Task: estimate the r²SCAN result for a boron substitutional on tellurium in Zr5Te4 (space group I4/m, no. 87) (1 in 12).
Answer: substitution energy 2.77 eV

Q: What does r2SCAN+SOC give for a magnesium substitutional on copper in Cu3N (space group Pm-3m, no. 221) (1 in 24) (remark: doubtful: it includes the strain energy of another functional's geometry)?
A: The substitution energy is -0.59 eV.

Task: estimate the r²SCAN result for Ta substituting for Li in ilmenite-type LiNbO3 (space group R-3) (1 in 8).
Answer: substitution energy 2.28 eV

Q: What does HSE give for P substituting for Se in Ba4BiSe2 (space group I41/amd) (1 in 8)?
A: The substitution energy is 1.15 eV.